Calculated properties

| Formula | Symmetry | Method | Density of electronic states g(E) within roughly 0.4 eV on either side of the Fermi level [states/eV per atom] |
|---|---|---|---|
| Al₇Cu₂Ni₃Pt₂ | Amm2, orthorhombic | vdW-DF2 | 0.266 |